First-principles data

Calculations on the (100) face of TaSn$_{2}$ (#70) (5.6-Å-thick slab) with DFT (r2SCAN) yield an average DOS within approximately ±0.2 eV of the Fermi level of 0.601 states/eV per atom.

With HSE12, we obtain for a film, in (100) orientation, of CaRuP (thickness ≈ 12 Å, indices referred to the ordered cell, Sr substituted for the outermost Ca) an average DOS within approximately ±0.2 eV of the Fermi level of 0.451 states/eV per atom.

With r2SCAN+D3(BJ)-ATM, we obtain for the (010) face of TaNbWSi$_{6}$ (#42) (8.0-Å-thick slab) (remark: doubtful) an average DOS within approximately ±0.2 eV of the Fermi level of 0.460 states/eV per atom.

With vdW-DF2, we obtain for the (110) face of Hf$_{4}$CN (#109) (10.7-Å-thick slab) an average DOS within approximately ±0.2 eV of the Fermi level of 0.694 states/eV per atom.

With DFT-PBEsol, we obtain for the (001) face of Ti$_{5}$C$_{4}$O (#71) (7.6-Å-thick slab) an average DOS within approximately ±0.2 eV of the Fermi level of 0.264 states/eV per atom.

With hybrid DFT (HSE06), we obtain for Ni$_{2}$As (#225) an average DOS within approximately ±0.2 eV of the Fermi level of 0.595 states/eV per atom and a Fermi-surface average of v$_{F}$ of 6.462 10⁵ m/s.

Calculations on the (100) surface of Ni4Au3 (I4/mmm) (5.5 Å film) with DFT-PBEsol yield an average DOS within approximately ±0.2 eV of the Fermi level of 1.722 states/eV per atom, a near-E$_{F}$ spin polarization of -75.79 % and a maximum local spin moment of 0.708 Bohr magnetons.

Calculations on the (001) surface of YRh4Ge2 (P42/mnm) (5.8 Å film) with hybrid DFT (HSE06) yield an average DOS within approximately ±0.2 eV of the Fermi level of 0.592 states/eV per atom.

Calculations on the (110) face of Hf$_{2}$Zr$_{2}$NbN$_{5}$ (#107) (4.5-Å-thick slab) with hybrid DFT (HSE06) yield an average DOS within approximately ±0.2 eV of the Fermi level of 0.368 states/eV per atom.

Calculations on the (110) face of Mg$_{3}$La$_{4}$Y (#123) (13.6-Å-thick slab) with DFT (r2SCAN) yield an average DOS within approximately ±0.2 eV of the Fermi level of 1.277 states/eV per atom.

Calculations on a two-dimensional structure of WSeTe (#12) (thickness of 2 layers) with rVV10 yield an average DOS within approximately ±0.2 eV of the Fermi level of 0.288 states/eV per atom.

With r2SCAN+D3(BJ)-ATM, we obtain for Pd$_{2}$CuAl (#139) an average DOS within approximately ±0.2 eV of the Fermi level of 0.230 states/eV per atom and a Fermi-surface average of v$_{F}$ of 10.37 10⁵ m/s.

With DFT (r2SCAN), we obtain for the (11$\bar{2}$0) face of Ta$_{2}$CN (#187) (7.4-Å-thick slab) an average DOS within approximately ±0.2 eV of the Fermi level of 0.502 states/eV per atom.

With hybrid DFT (HSE06), we obtain for the (001) face of W$_{4}$AlSe$_{8}$ (#216) (5.1-Å-thick slab) an average DOS within approximately ±0.2 eV of the Fermi level of 0.369 states/eV per atom.

With DFT (r2SCAN), we obtain for the (010) face of Sc$_{6}$SiTe$_{5}$ (#12) (18.3-Å-thick slab) an average DOS within approximately ±0.2 eV of the Fermi level of 0.642 states/eV per atom.

With hybrid DFT (HSE06), we obtain for the (001) surface of Al (P4132) (5.2 Å film) an average DOS within approximately ±0.2 eV of the Fermi level of 0.316 states/eV per atom.

Calculations on the (010) face of Ti$_{3}$Ru$_{3}$Ni$_{2}$Al$_{2}$ (#38) (4.1-Å-thick slab) with r2SCAN+rVV10 yield an average DOS within approximately ±0.2 eV of the Fermi level of 0.664 states/eV per atom.

Calculations on the (010) face of ScNb$_{2}$B$_{4}$ (#71) (5.0-Å-thick slab) with hybrid DFT (HSE06) yield an average DOS within approximately ±0.2 eV of the Fermi level of 0.557 states/eV per atom.

Calculations on Pd$_{2}$Au$_{2}$Al (#139) with DFT-PBEsol yield an average DOS within approximately ±0.2 eV of the Fermi level of 0.294 states/eV per atom, a shear modulus (VRH average) of 36.76 GPa, a Hill-averaged Young's modulus of 103.1 GPa, a stiffness matrix element C11 of 208.6 GPa, a stiffness matrix element C12 of 154.4 GPa and a stiffness matrix element C13 of 168.9 GPa.

With WC, we obtain for MoNi4 (I4/m) an average DOS within approximately ±0.2 eV of the Fermi level of 1.039 states/eV per atom.

Calculations on the (110) face of Ti$_{3}$Ni$_{2}$ (#123) (4.2-Å-thick slab) with hybrid DFT (HSE06) yield an average DOS within approximately ±0.2 eV of the Fermi level of 0.584 states/eV per atom.

With DFT-PBEsol, we obtain for the (001) surface of CaNi4Si6 (I-42m) (4.2 Å film) (remark: doubtful) an average DOS within approximately ±0.2 eV of the Fermi level of 0.435 states/eV per atom.

With hybrid DFT (HSE06), we obtain for Sc5CoGa4 (P4/mmm) an average DOS within approximately ±0.2 eV of the Fermi level of 0.283 states/eV per atom, a near-E$_{F}$ spin polarization of 25.43 % and a maximum local spin moment of 1.727 Bohr magnetons.

With HISS, we obtain for the (110) face of TiTa$_{4}$Mo$_{5}$ (#123) (4.5-Å-thick slab) (remark: doubtful) an average DOS within approximately ±0.2 eV of the Fermi level of 0.939 states/eV per atom.